Within r2SCAN, Co8Ir [I4/mmm] is found to have a magnetic moment of 1.78 μB/atom.